First-principles data

SevenNet-0 (machine-learned potential) run on ReFeCoNi (Pmmm) (remark: not the ground state) finished: Voigt–Reuss–Hill shear modulus = 74.81 GPa, polycrystalline Young's modulus (Hill) = 204.1 GPa, Poisson's ratio (Voigt–Reuss–Hill average) = 0.364, longitudinal wave speed cL in a polycrystal = 5.231 km s⁻¹, transverse elastic wave velocity in the polycrystal = 2.418 km s⁻¹, Debye temperature ΘD from the average sound velocity = 357.5 K
PBEsol+D3 run on Al4TeSe2S, sheet, +1% uniaxial strain in its plane, at right angles to a shortest lattice vector finished: harmonic mean of the directional hole effective masses = 0.230 m_0, strain energy = 0.539 meV per atom, uniaxial stress as force per unit width (positive for tension) = 0.657 N/m
DFT (r2SCAN) run on In3P2As (Imm2) finished: energy relative to the Pmm2 ordering = -1.242 meV per atom
PET-OMat-S (machine-learned potential) run on TlLuTe2 (#166) finished: mean atomic volume = 34 Å³/atom